{"formula": "BiIn2ScTe6", "sg": "Cm, #8", "xc": "rVV10", "V/N [Å³/atom]": 33}